gas-phase dissociative electron attachment e⁻ + SnH3Ph → SnH3 + Ph⁻
functional: CCSD(T)//ωB97X-D3(BJ)
remark: not checked against measurements
thermodynamic threshold energy at 0 K: 2.25 eV

net ALD reaction TiBr₄(g) + 6 SiHCl₃(g) → TiSi₂(s) + 2 HCl(g) + 4 HBr(g) + 4 SiCl₄(g)
functional: r²SCAN+rVV10//rev-vdW-DF2
remark: this method missed its lab check, putting depositions too far uphill
electronic contribution to the reaction energy: 5.06 eV
Gibbs free energy of reaction at 200 °C and 1 bar partial pressure of each gas: 3.49 eV
Gibbs free energy of reaction at 300 °C and 1 bar partial pressure of each gas: 3.19 eV
Gibbs free energy of reaction at 400 °C and 1 bar partial pressure of each gas: 2.90 eV

reaction Ti(C6H6)* → Ti* + C6H6* on Al-terminated γ-TiAl(110)
functional: optB88-vdW//rev-vdW-DF2
remark: this method puts whole depositions too far uphill
reaction energy for separately adsorbed reactants and products: 1.84 eV

the reactant complex of the gas-phase abstraction CrO2Cl2 + H → CrO2Cl + HCl, doublet
functional: PW6B95-D3(BJ)//ωB97X-D3(BJ)
remark: not checked against measurements
enthalpy relative to the separated reactants at 298 K: -0.5 kJ mol⁻¹

(Zn, Hf)-codoped w-GaN with Zn on 25% and Hf on 25% of cation sites, fully relaxed, single Ga₂₄Zn₁₂Hf₁₂N₄₈ SQS
functional: GGA-PBEsol
remark: not checked against measurements
unit-cell parameter a: 3.304 angstrom
c lattice parameter: 5.211 angstrom

clean W(110), Mo(CO)6 adsorbed on a full inhibitor layer of benzenethiol (bound by PhSH → C6H5* + S* + ½ H2; 2.0 per nm²), less one molecule per cell,, 1.48 nm² supercell
functional: r²SCAN+rVV10
minimum interatomic distance between O of the adsorbed molecule and W of the substrate surface: 2.24 angstrom
vertical position of the precursor's Mo atom relative to the topmost non-hydrogen atom of the unperturbed layer, positive above: 3.0 angstrom
net molecular charge in the adsorbed state (Bader partitioning): -0.17 e

amorphous SiO₂ with 4.1 OH/nm², band of the antisymmetric Si-O stretch of OH bonded to Si (mixed with the bend of OH bonded to Si; motion of the slab's own bonds; one mode per cell) at the reacting site before the step O-H* + SiMe3Cl → O-SiMe3* + HCl, cell area 1.5 nm²
functional: GGA-PBEsol
remark: one small patch, and a learned potential made the glass
average length of the stretching bonds: 1.620 angstrom

CH₃CH₂CH₂ adsorbed on RhAl(110) exposing both Al and Rh atoms
functional: RPBE//rev-vdW-DF2
remark: the same calculation in rev-vdW-DF2 missed its lab check
formation energy ΔEf with respect to gaseous CH₄ and H₂: 2.78 eV